B2O9P2Rb2 in P-1, #2 was studied in HSE06, where its calculated minimum direct energy gap equals 7.72 eV and its calculated band gap including spin-orbit coupling equals 7.55 eV.
Within HSE06, CoFrO8S2 in P-1, #2 is found to have a calculated minimum direct energy gap of 2.70 eV and a calculated band gap including spin-orbit coupling of 2.68 eV.
Cr2O8PaZn in F222, #22 was studied in HSE06, where its calculated minimum direct energy gap equals 2.20 eV and its calculated band gap including spin-orbit coupling equals 2.13 eV.
MnH2P2O7 (manganese dihydrogen diphosphate) in C2/c, #15 was studied in HSE06, where its calculated minimum direct energy gap equals 5.82 eV.
F6GaLiZn in P42nm, #102 was studied in r2SCAN, where its calculated minimum direct energy gap equals 5.92 eV.
PtC10N2H10Cl2 in P-1 was studied in HSE06, where its calculated minimum direct energy gap equals 3.63 eV, its calculated band gap including spin-orbit coupling equals 3.38 eV and its calculated minimum direct band gap with spin-orbit coupling equals 3.38 eV.
C12H20N10O6Zn in P-1, #2 was studied in r2SCAN+rVV10, where its calculated minimum direct energy gap equals 3.71 eV.
Within HSE06, Tl2CaMnBr6 in R-3 is found to have a calculated minimum direct energy gap of 4.59 eV and a calculated band gap including spin-orbit coupling of 4.25 eV.
Within HSE06, As2Au2NaRb3 in Pm, #6 is found to have a calculated minimum direct energy gap of 1.43 eV, a calculated band gap including spin-orbit coupling of 1.28 eV and a calculated minimum direct band gap with spin-orbit coupling of 1.37 eV.
Within HSE06, C4H14N3O12S2Tb in P-1, #2 (remark: 4f levels left out) is found to have a calculated minimum direct energy gap of 4.67 eV.
BaO5RhSr2 in Immm, #71 was studied in HSE06, where its calculated minimum direct energy gap equals 1.58 eV.
Br8Cu2HfK in P-1, #2 was studied in r2SCAN+rVV10, where its calculated minimum direct energy gap equals 0.41 eV and its calculated band gap including spin-orbit coupling equals 0.38 eV.
CoF6Th in R-3, #148 was studied in r2SCAN+U, where its calculated minimum direct energy gap equals 4.05 eV and its calculated band gap including spin-orbit coupling equals 4.03 eV.
FMnO in C2/m, #12 was studied in HSE06, where its calculated minimum direct energy gap equals 3.36 eV.
Cs2Ga3 in I4/mmm, #139 was studied in HSE06, where its calculated minimum direct energy gap equals 0.52 eV, its calculated band gap including spin-orbit coupling equals 0.17 eV and its calculated minimum direct band gap with spin-orbit coupling equals 0.55 eV.
Within r2SCAN+rVV10, Ba2HgO2Br2 in C2/m is found to have a calculated minimum direct energy gap of 4.29 eV and a calculated band gap including spin-orbit coupling of 3.89 eV.
Within HSE06, Tl2PbRh2O6 in C2/m is found to have a calculated minimum direct energy gap of 1.79 eV, a calculated band gap including spin-orbit coupling of 1.69 eV and a calculated minimum direct band gap with spin-orbit coupling of 1.76 eV.
Br6RuTl2 in P4/mnc, #128 was studied in r2SCAN+rVV10, where its calculated minimum direct energy gap equals 0.45 eV and its calculated band gap including spin-orbit coupling equals 0.36 eV.
Within GW (G0W0@r2SCAN), ScSe3Si in R-3, #148 is found to have a calculated minimum direct energy gap of 2.63 eV, a renormalisation factor Z at the valence-band maximum of 0.76, a Z_CBM of 0.75, a calculated band gap including spin-orbit coupling of 2.48 eV and a calculated minimum direct band gap with spin-orbit coupling of 2.62 eV.
Within r2SCAN+rVV10, C10H10MnN4O10 in P21/c is found to have a calculated minimum direct energy gap of 1.70 eV.
Within HSE06, C16H16CdO10S in C2 is found to have a calculated minimum direct energy gap of 4.60 eV and a calculated band gap including spin-orbit coupling of 4.60 eV.
C9H11Cl3N2O3 in P-1, #2 was studied in HSE06, where its calculated minimum direct energy gap equals 4.91 eV and its calculated band gap including spin-orbit coupling equals 4.86 eV.
Within HSE06, PuCl4 (plutonium tetrachloride) in Cmmm, #65 is found to have a calculated minimum direct energy gap of 2.65 eV.
Within HSE06, Ba2GdPaO6 in C2/m is found to have a calculated minimum direct energy gap of 5.36 eV and a calculated band gap including spin-orbit coupling of 5.07 eV.